First-principles data

## Co2LiSn (space group Fm-3m)
DFT (PBEsol) results
remark: without LO-TO splitting
maximum zone-center phonon frequency (no LO-TO splitting): 438 cm⁻¹

## zinc silicon arsenide (space group R3m), at 1.5 GPa
HSE06 hybrid DFT results
electronic DOS in a window of about ±0.2 eV centered on the Fermi energy: 0.040 states/eV per atom

## NbVB2 (space group Pmc21)
DFT (PBEsol) results
electronic DOS in a window of about ±0.2 eV centered on the Fermi energy: 0.264 states/eV per atom
Voigt–Reuss–Hill shear modulus: 216.3 GPa
VRH Young's modulus: 515.5 GPa
Hill-averaged Poisson ratio: 0.192
longitudinal sound speed in the polycrystalline material: 9.145 km s⁻¹
shear sound speed (polycrystalline): 5.648 km s⁻¹

## β-gallium(II) sulfide (space group P6_3/mmc), +2% uniaxial strain along [11-20]
DD-PBE0 results
theoretical energy gap: 2.42 eV
measured: unstrained GaS (P63/mmc): band gap 2.5 eV

## Mg2PbGePAs3 (space group P1)
PET-OMAD-S (machine-learned potential) results
formation energy per atom: -0.15 eV/atom

## Ga3PAsSb (space group P3m1)
PET-MAD-S 1.6 (machine-learned potential) results
Voigt–Reuss–Hill shear modulus: 38.45 GPa
VRH Young's modulus: 95.52 GPa
single-crystal elastic constant C11: 116.8 GPa
single-crystal elastic constant C12: 35.60 GPa
single-crystal elastic constant C13: 29.84 GPa
single-crystal elastic constant C33: 132.1 GPa

## platinum(II) sulfide (space group P4_2/m)
GFN1-xTB (tight binding) results
theoretical energy gap: 0.23 eV
measured: PtS (P42/mmc): optical gap 0.8 eV (300 K, direct)

## TiNbO4 (space group I-4m2)
DFT (PBEsol) results
remark: doubtful: it relaxed to a cell whose proportions differ from the given one's by over 8%
electronic DOS in a window of about ±0.4 eV centered on the Fermi energy: 0.645 states/eV per atom
spin polarisation near the Fermi level: 32.07 %
highest spin magnetic moment among all atomic sites: 0.325 μ_B

## Cd2HgSeTe2 (space group Imm2)
Stillinger-Weber (force field) results
V/N: 31.8 Å3/atom

## Ga4N3As (space group Pmm2)
r2SCAN meta-GGA results
lowest zone-centre optic mode frequency (negative when imaginary): 94.54 cm⁻¹

## Cs6Au4BrCl (space group I4/mmm)
r2SCAN meta-GGA results
average electronic part of the relative permittivity: 4.122
polarization-averaged long-wavelength refractive index: 2.030
extraordinary minus ordinary refractive index: -0.090

## La6Cu3Ni (space group Amm2), -0.5% uniaxial strain along [010]
HSE12s+SOC results
electronic DOS in a window of about ±0.2 eV centered on the Fermi energy: 0.896 states/eV per atom
total energy per atom referenced to zero strain: 0.120 meV atom⁻¹
uniaxial stress σ (positive in tension): -0.242 GPa

## Mo2Si3C5 (space group R3m)
r2SCAN+SOC results
V/N: 11.3 Å3/atom

## VGe (space group Cm), at 3 GPa
HSE06 hybrid DFT results
theoretical energy gap: 0.00 eV

## Hf2RuZn (space group Fm-3m)
TM results
formation energy per atom: -0.40 eV/atom

## Al3B4N7 (space group R3m), at 10 GPa
HSE06 hybrid DFT results
theoretical lowest direct band-gap energy E_dir: 5.444 eV

## Be2Si2P3Sb (space group C2)
RS-DDH results
theoretical energy gap: 1.33 eV

## hexagonal InGaO3 (space group P63/mmc), +0.8% biaxial strain in the (11-20) plane
DFT (PBEsol) results
theoretical lowest direct band-gap energy E_dir: 1.674 eV
measured: unstrained InGaO3 (β-Ga2O3 type, C2/m): band gap 3.3 eV (approximate)

## Ba6S5Te (space group C2/m)
r2SCAN meta-GGA results
lowest zone-centre optic mode frequency (negative when imaginary): 61.86 cm⁻¹

## AgSnI3 (space group P1)
TASK results
directionally averaged hole effective mass (harmonic mean): 0.632 m_e

## TlPbTeBr (space group R3m)
vdW-DF-cx results
formation energy per atom: -0.63 eV/atom

## PbCdZn6Se8 (space group P-42m)
HSE12s results
theoretical lowest direct band-gap energy E_dir: 2.124 eV

## CdMgSSe (space group Pm)
DFT (PBEsol) results
directionally averaged hole effective mass (harmonic mean): 0.423 m_e
Voigt–Reuss–Hill shear modulus: 15.88 GPa
VRH Young's modulus: 43.36 GPa
highest phonon frequency at q = 0 for the cell used in the calculation: 329.9 cm⁻¹
Hill-averaged Poisson ratio: 0.365
longitudinal sound speed in the polycrystalline material: 4.287 km s⁻¹

## Sr3CaCl8 (space group I4/mmm)
r2SCAN+D3(BJ)-ATM results
theoretical energy gap: 5.70 eV

## K2PbZrTe4 (space group P2/m)
HSE06 hybrid DFT results
theoretical lowest direct band-gap energy E_dir: 0.889 eV
directionally averaged hole effective mass (harmonic mean): 0.348 m_e

## Sr2PtPd3 (space group R-3m)
HSE06 hybrid DFT results
formation energy per atom: -0.80 eV/atom

## Ca2HgSi (space group Fm-3m)
DFT-LDA results
Voigt–Reuss–Hill shear modulus: 33.95 GPa
VRH Young's modulus: 84.04 GPa
single-crystal elastic constant C11: 90.06 GPa
single-crystal elastic constant C12: 35.10 GPa
single-crystal elastic constant C44: 39.10 GPa
Hill-averaged Poisson ratio: 0.238

## ZrTiSi2O8 (space group Immm), on the lattice of ZrTiGe2O8
GW (G0W0 from PBE) results
theoretical lowest direct band-gap energy E_dir: 2.873 eV

## Na2SnZrS4 (space group P2/m)
SevenNet-l3i5 (machine-learned potential) results
highest phonon frequency at q = 0 for the cell used in the calculation: 273.9 cm⁻¹

## Cd4SSe3 (space group Pm)
PET-MAD-S 1.6 (machine-learned potential) results
V/N: 27.9 Å3/atom

## InGa2AlSb2As2 (space group Cm)
mBEEF results
remark: doubtful: the cell isn't fully relaxed
V/N: 27.2 Å3/atom

## SrMgZnGa2 (space group I-4m2)
HSE06 hybrid DFT results
electronic DOS in a window of about ±0.2 eV centered on the Fermi energy: 0.385 states/eV per atom